DD-PBE0 on HSE06 geometries gives H_i-H_i in monoclinic ZrO2 (charge -1, spin 1/2, about C1 symmetry, nucleus: Zr with 7 O at 2.11 to 2.29 Å and 1 H at 2.40 Å, with the most spin) (remark: hardly checked against measurements for such a metal; this charge is never the stable one; the orbital term is left out, and may be large; the isotropic part lacks core polarization) a Zr-91 spin-dipolar hyperfine constant A_dip (A∥ = A_iso + 2A_dip) of -10.5 MHz.

r²SCAN on HSE06 geometries predicts that interstitial H in HfZrO4 (space group Pc) (polar orthorhombic phase, Hf and Zr in alternate (001) planes, charge 0, spin 1/2, about C1 symmetry, nucleus: Zr with 7 O at 2.10 to 2.29 Å and 1 H at 2.56 Å, with the most spin) (remark: hardly checked against measurements for such a metal; this charge is never the stable one; the orbital term is left out, and may be large; the isotropic part lacks core polarization; in a test radical the isotropic part was over 25% off the all-electron value) has a Zr-91 spin-dipolar hyperfine constant A_dip (A∥ = A_iso + 2A_dip) of -15.1 MHz.